First-principles data

Within hybrid DFT (HSE06), Cs2SiS3 (space group C2/m) is found to have a magnetic moment of 0.00 Bohr magnetons per atom. intermetallic Hf2VAl3 (space group R-3m, No. 166) was studied in DFT-PBEsol, where its incompressibility equals 131 GPa.